Calculated properties

## YZr2Rh [P4mm, tetragonal]
r2SCAN results
ρλ along the worst axis: 17.7 ×10⁻¹⁶ Ω m²
spin polarisation of the current: 11 %

## Sc3HfAl8 [R3m, rhombohedral]
r2SCAN results
ρλ along the worst axis: 27.2 ×10⁻¹⁶ Ω m²